{"formula": "gaseous MoH2(EtCp)I", "xc": "PW6B95-D3(BJ)//ωB97X-D3(BJ)", "singlet–triplet gap (E_T − E_S) [kJ/mol]": 38.6}
{"formula": "gaseous Ni(CH2CHCH2)(CH3CH2O)", "xc": "r²SCAN-D4//ωB97X-D3(BJ)", "singlet–triplet gap (E_T − E_S) [kJ/mol]": 62.2}
{"formula": "gaseous Mo(NH2NH)Cp2Cl", "xc": "PW6B95-D3(BJ)//ωB97X-D3(BJ)", "singlet–triplet gap (E_T − E_S) [kJ/mol]": 54.8}
{"formula": "gaseous RuBrCl3", "xc": "PW6B95-D3(BJ)//ωB97X-D3(BJ)", "remark": "a ground state's spin is unsure", "singlet–triplet gap (E_T − E_S) [kJ/mol]": 25.2, "energy of the quintet relative to the singlet [kJ/mol]": 21.8}
{"formula": "gaseous NiHBrCl2", "xc": "ωB97M-V//ωB97X-D3(BJ)", "remark": "spin-contaminated; a species has a lower, rearranged form", "singlet–triplet gap (E_T − E_S) [kJ/mol]": 1.0}
{"formula": "gaseous Ru(SiCl3)Cl3", "xc": "PW6B95-D3(BJ)//ωB97X-D3(BJ)", "singlet–triplet gap (E_T − E_S) [kJ/mol]": 7.1}
{"formula": "gaseous Ru(OOH)Cl3", "xc": "ωB97M-V//ωB97X-D3(BJ)", "singlet–triplet gap (E_T − E_S) [kJ/mol]": 23.1}